Crystal & Symmetry & Functional & Density of states within about 0.2 eV of the Fermi level [states/eV per atom] \\
\hline
AlB2-type vanadium diboride & P6/mmm, #191 & r²SCAN+SOC & 0.379 \\